MgO [Fm-3m], B on Mg's site next to N on O's site, charge +1, spin 1/2, about Cs symmetry, nucleus: Mg with 5 O at 1.99 to 2.18 Å, 1 N at 2.23 Å and 1 B at 2.46 Å, 2.23 Å from the atom with the most spin, mean of 2 alike; HSE06 hybrid DFT (remark: this charge is never the stable one); e²qQ/h for ²⁵Mg: 1.96 MHz; quadrupolar asymmetry parameter η$_Q$: 0.25; Voronoi spin population of the atom: 0.011 electrons; site-projected net spin of p character (PAW sphere): 0.002 electrons; d-projected spin magnetization within the atom's PAW sphere: 0.002 electrons